Simulation summary

compound & system & functional & remark & common logarithm of the net per-site reaction rate in s⁻¹ at 150 °C, competition from other reactions ignored & common logarithm of the net per-site reaction rate in s⁻¹ at 250 °C, competition from other reactions ignored & common logarithm of the net per-site reaction rate in s⁻¹ at 350 °C, competition from other reactions ignored \\
\hline
amorphous SiO2 surface bearing 4.1 OH groups per nm² & reaction O-H* + Hf(OiPr)4 → O-Hf(OiPr)3* + iPrOH (Hf(OiPr)4 = tetraisopropoxohafnium) at a full inhibitor layer of bis(dimethylamino)dimethylsilane (bound by SiMe2(NMe2)2 + H* → SiC4H12N* + C2H7N; 2.1 per nm²), less one molecule per cell,, in-plane cell area 1.45 nm², pressure of the gas 10 Pa & transition-state theory on r2SCAN+rVV10 & not checked against measurements; an unconfirmed saddle; crowded by its periodic images; one patch of a glass that a learned potential made; the reference layer relaxed to a lower form; the separated products may be too high; the slab has a lower form; with estimated vibrations & 4.1 & 4.0 & 3.2 \\